Q: What does DFT-r2SCAN give for the v(Ni)× defect in Ru3CoNi2Al6 (I4/mmm) (simulation box of 24 atoms)?
A: The mean outward NN displacement Δr around the defect is -0.029 Å and the max. displacement of host atoms is 0.035 Å.

Q: What does DFT-r2SCAN give for the v(P)× defect in Ga4N3P (R3m) (simulation box of 32 atoms)?
A: The mean outward NN displacement Δr around the defect is -0.197 Å and the max. displacement of host atoms is 0.288 Å.

Q: What does DFT-r2SCAN give for the v(As)× defect (site 3 of 3) in GaAl4P2As3 (R3m) (simulation box of 70 atoms)?
A: The mean outward NN displacement Δr around the defect is -0.214 Å and the max. displacement of host atoms is 0.378 Å.

Q: What does DFT-r2SCAN give for a neutral Sb-on-Sc antisite in SrScSb (I4/mmm) (30-atom cell)?
A: The mean outward NN displacement Δr around the defect is -0.029 Å and the max. displacement of host atoms is 0.399 Å.

Q: What does rev-vdW-DF2 give for a neutral Sn vacancy in SnPtSe4 (P-3m1) (24-atom cell)?
A: The mean outward NN displacement Δr around the defect is -0.176 Å and the max. displacement of host atoms is 1.144 Å.

Task: estimate the DFT-r2SCAN result for the v(Zr)× defect in ZrTi3Au4 (P4mm) (simulation box of 32 atoms).
Answer: mean outward NN displacement Δr around the defect -0.097 Å and max. displacement of host atoms 0.361 Å

Task: estimate the DFT-r2SCAN result for the v(Te)× defect in CdHg2SeTe2 (I-4m2) (simulation box of 30 atoms).
Answer: mean outward NN displacement Δr around the defect -0.116 Å and max. displacement of host atoms 0.936 Å

Q: What does DFT-r2SCAN give for the v(Pd)× defect in PdAgS4 (P2/c) (simulation box of 24 atoms) (remark: doubtful: the cell's symmetry or starting geometry may have kept it from a lower structure)?
A: The mean outward NN displacement Δr around the defect is -0.062 Å and the max. displacement of host atoms is 0.524 Å.

Q: What does DFT-r2SCAN give for the Ge(Se)× defect (site 1 of 4) in KLaGeSe4 (P21) (simulation box of 28 atoms)?
A: The mean outward NN displacement Δr around the defect is -0.146 Å and the max. displacement of host atoms is 0.271 Å.

Q: What does DFT-r2SCAN give for the v(P)× defect (site 4 of 8) in In4Ga3AlP8 (Pm) (simulation box of 32 atoms)?
A: The mean outward NN displacement Δr around the defect is -0.090 Å and the max. displacement of host atoms is 0.510 Å.

Q: What does rVV10 give for the S(I)× defect (3-fold site) in Sb2SSeI2 (Pm) (simulation box of 24 atoms)?
A: The mean outward NN displacement Δr around the defect is -0.230 Å and the max. displacement of host atoms is 0.304 Å.

Task: estimate the DFT-r2SCAN result for the Va(Ag)× defect in NaAgV2O4F4 (P2/c) (simulation box of 48 atoms).
Answer: mean outward NN displacement Δr around the defect -0.007 Å and max. displacement of host atoms 0.165 Å